Simulation summary

| Compound | Functional | Remark | Activation energy Ea (reference: reactants adsorbed separately) [eV] |
|---|---|---|---|
| CH2CHCH2* + O* → CH2CHCH* + OH* step on the (100) surface of Ir | rev-vdW-DF2 | this method missed its lab check | 0.89 |